| formula | symmetry | system | method | result |
|---|---|---|---|---|
| cubic I6 K2 Pb1 Sr1 | No. 225 | - | DFT-HSE06 | calculated smallest direct gap 3.919 eV; hole effective mass mh* harmonically averaged over directions 0.894 m_e |
| rhombohedral Cl6 Na2 Os1 | No. 148 | -1% isotropic strain within the (0001) plane | rVV10 | net magnetic moment μ 0.22 μB per atom |
| Ti3Fe4Ga | P4/mmm | +3% biaxial strain in the (001) plane | DFT-r2SCAN | lattice constant a 3.018 Å; lattice parameter c 11.37 Å; ρ 7.002 g/cc; mean nearest-neighbor separation 2.553 Å; shortest Ga–X distance (X in the first shell) 2.540 Å; d_max from Ga to its first coordination shell 3.018 Å |
| Heusler Co2FeGe | - | - | DFT-PBEsol | calculated band gap 0.00 eV |
| orthorhombic Fe3 Pd1 Sc4 | No. 65 | fixed Sc4Ru3Pd cell | DFT-PBEsol | N(E) within ~0.2 eV of EF 0.984 states/eV per atom; spin polarisation in the vicinity of the Fermi level -67.36 %; largest local magnetic moment (spin contribution) 1.943 μB |
| SrLa2HfO6 | R-3 | - | LAK | CBM effective mass 0.61 m_e |
| B2 FeAl | - | under uniaxial strain of +2% in the [110] direction | DFT (LDA) | net magnetic moment μ 0.33 μB per atom |
| tetragonal Mg1 Pd1 Pt4 Sb1 | No. 123 | +0.75% isotropic strain within the (001) plane | rev-vdW-DF2 | N(E) within ~0.2 eV of EF 0.388 states/eV per atom |
| CdI2-type VTe2 | - | ferromagnetic | LDA (VWN) | N(E) within ~0.4 eV of EF 0.847 states/eV per atom; spin polarisation in the vicinity of the Fermi level 2.12 %; largest local magnetic moment (spin contribution) 0.131 μB |
| rhombohedral I6 In2 La1 Na1 | No. 146 | uniaxial ε_[0001] = -4.5%, ε⊥ = 0 | DFT-r2SCAN | calculated smallest direct gap 2.889 eV |
| tetragonal Mo8 V1 | No. 139 | +2.4% biaxial strain in (001), no Poisson relaxation | DFT (LDA) | N(E) within ~0.2 eV of EF 0.578 states/eV per atom; energy difference ΔE with respect to the unstrained lattice 33.50 meV per atom; mean in-plane stress σ∥ (positive = tensile) 14.34 GPa |
| tetragonal Al1 Co4 Ti5 | No. 123 | -3% isotropic strain within the (110) plane | mBEEF | spin polarisation in the vicinity of the Fermi level 44.22 %; largest local magnetic moment (spin contribution) 1.290 μB |
| tetragonal Mn2 Pd3 | No. 139 | spiral magnetic structure, 120° turn angle | DFT-PBEsol | net magnetic moment μ 0.00 μB per atom |
| orthorhombic Au2 Ba1 Se4 V1 | No. 23 | ferromagnetic | DFT-PBEsol | volume 25.9 Å³ per atom |
| orthorhombic Hf2 Mo1 N2 Zr1 | No. 38 | - | DFT-r2SCAN | enthalpy of formation -1.09 eV/atom |
| Hf8V | I4/mmm | - | DFT-PBEsol | enthalpy of formation 0.16 eV/atom |